First-principles data

Formula, Space group, Theory, ΔHf [eV/atom]
Th2CeBa3N6, C2/m, DFT-r2SCAN, -1.34
Pd7Ca3B2, R-3m, DFT-r2SCAN, -0.66